Simulation summary

[RPBE] a single C adatom on Os(0001) (remark: not checked against measurements): energy change on adsorbing an isolated atom on the surface (negative if bound) = -7.317 eV
[rev-vdW-DF2] single Ti adatom on monolayer WS2 under 3% of biaxial tension (remark: the same calculation in r2SCAN+rVV10 missed its lab check on metal adatoms; a closer site of lower spin may have been missed): energy change on adsorbing an isolated atom on the surface (negative if bound) = -2.327 eV